First-principles data

Q: What does r²SCAN+rVV10 give for MnTeS [#156]?
A: The magnetic moment is 1.03 μB per atom.

Q: What does DFT-r2SCAN give for Fe3PtAs4 [#6]?
A: The magnetic moment is 0.28 μB per atom.

Q: What does r²SCAN+rVV10 give for CaZrBi [#139]?
A: The magnetic moment is 0.00 μB per atom.

Q: What does DFT-r2SCAN give for La7Co2In3 [#65]?
A: The magnetic moment is 0.00 μB per atom.

Task: estimate the DFT-r2SCAN result for Fr4Pa3O10 [#139].
Answer: magnetic moment 0.00 μB per atom

Task: estimate the DFT-r2SCAN result for Zr6MnIn2 [#189].
Answer: magnetic moment 0.00 μB per atom

Q: What does DFT-r2SCAN give for G-phase Ta6Fe16Si7 [Fm-3m]?
A: The magnetic moment is 0.00 μB per atom.

Q: What does DFT-r2SCAN give for Ni2Pt3 [#166]?
A: The magnetic moment is 0.00 μB per atom.

Q: What does DFT-r2SCAN give for LaNiCN [#129]?
A: The magnetic moment is 0.00 μB per atom.

Task: estimate the DFT-r2SCAN result for CaFeIn4 [#51].
Answer: magnetic moment 0.00 μB per atom

Q: What does r²SCAN+U+rVV10 give for CdMnBr4 [#10]?
A: The magnetic moment is 0.00 μB per atom.

Task: estimate the DFT-r2SCAN result for Cu3RuF8 [#5].
Answer: magnetic moment 0.25 μB per atom